Simulation summary

ZnV2O4 (I41/a), neutral V vacancy, V-rich by r2SCAN+U -> change of net moment 1 μB